DFT results

PBEsol gives Si2CSn [Cm] a volume of 17.1 Å³ per atom.
r2SCAN gives Mg4CdCuO6 [P2/m] a largest spin moment on one atom of 0.630 μB.
PET-OMAD-S+D3(BJ) (machine-learned potential) gives WMoS₂Se₂ [Pm, No. 6] a volume of 17.7 Å³ per atom.
PBEsol predicts that the point defect V_O[0] in β-MnO₂ [P4₂/mnm, No. 136] (supercell of 24 atoms) has a mean outward shift of the defect site's first shell of neighbours of 0.089 Å and a largest shift of a host atom of 0.146 Å.
PBEsol+D3(BJ) predicts that a 2D sheet of SnO₂ has an electron affinity of 5.54 eV.
PBE predicts that AlGaB2P4 [P-42m] has a hole mass (harmonic mean over directions) of 0.290 m_e, a shear modulus (Hill average) of 79.24 GPa, a Young's modulus (Hill average) of 191.5 GPa and a highest zone-centre vibration of the computed cell of 664.5 cm⁻¹.
PET-MAD-S 1.6 (machine-learned potential) predicts that Sn₂GeSi₂₁ [Cmm2, No. 35] has an energy of formation of 0.16 eV per atom.
r2SCAN predicts that the point defect P_As in ThCr2Si2-type BaZn₂As₂ (substitution level 1/10) has a substitution energy of 0.03 eV.
PBE gives a slab cut parallel to the (110) plane of AuIn (≈8 Å thick, Au → Ag substitution at the outermost Au sites) (remark: doubtful) a density of states within about 0.2 eV of the Fermi level of 0.348 states/eV per atom.
SevenNet-l3i5 (machine-learned potential) gives a (112̄0)-oriented HfZrCN surface [R3m, No. 160] (d_slab = 4.9 Å) a surface energy of 2.93 J/m².
PBE0 predicts that the (100) surface of AlGaN2 [P-4m2] (4.7 Å film) has a calculated smallest direct gap of 3.444 eV.
PBE gives BaSrTi₂O₆ [I4mm, No. 107] a lattice constant a of 5.607 Å, a lattice constant c of 8.154 Å, a density of 5.398 g/cm³, a mean distance to the nearest neighbour of 2.082 Å and a mean distance from Ti to its 6 nearest neighbours of 2.006 Å.